DFT (LDA) run on orthorhombic PbVCSn [Pmm2] finished: DOS within ~0.2 eV of EF = 0.641 states/eV per atom
revPBE run on WMoTe4, sheet, +2% biaxial strain in its plane (remark: doubtful) finished: DOS within ~0.2 eV of EF = 0.172 states/eV per atom
r2SCAN+rVV10 run on tetragonal InAgTi2 [P4mm], uniaxial strain ε = +1% along [100] finished: DOS within ~0.2 eV of EF = 0.856 states/eV per atom, average Fermi velocity = 2.919 10⁵ m/s
DFT (PBE) run on ZrTiSe4 [P-3m1], on the lattice of ZrTiS4 finished: DOS within ~0.2 eV of EF = 0.254 states/eV per atom
DFT (PBEsol) run on MoNbS4, free-standing 2D crystal finished: DOS within ~0.2 eV of EF = 0.482 states/eV per atom
DFT (PBEsol) run on orthorhombic PtPdGe2 [Pmn2_1], fixed PdNiGe2 cell finished: DOS within ~0.2 eV of EF = 0.257 states/eV per atom
RPBE run on orthorhombic Ta3ZrSi4 [Pmm2] finished: DOS within ~0.2 eV of EF = 0.435 states/eV per atom
DFT (LDA) run on tetragonal V2OTeI2 [P4mm] finished: DOS within ~0.2 eV of EF = 0.923 states/eV per atom